r²SCAN+U predicts that the copper cadmium titanium oxide Cu3CdTi4O12 (space group Im-3) has a mean spins with what they induce (Cu) of 1 μB. DFT-r2SCAN gives the sodium gallium sulfide Na4Ga2S5 (space group P21/c) a mean Bader basin volume (Na) of 9.8 Å³, a mean Bader basin volume (Ga) of 12.4 Å³ and a mean Bader basin volume (S) of 35.5 Å³.